DFT results

Compound & Method & Remark & ΔH_rxn at 298 K [kJ/mol] \\
\hline
homogeneous gas-phase protolytic reaction between SiF₄ and N₂H₄ producing SiF₃NHNH₂ and HF & r2SCAN-D4//ωB97X-D3(BJ) & - & 72.2 \\
ligand redistribution AlH(CH₃)₂(g) + SiH₂Cl₂(g) → AlH(CH₃)Cl(g) + SiH₂ClCH₃(g) & CCSD(T)//ωB97X-D3(BJ) & not checked against measurements & -83.5 \\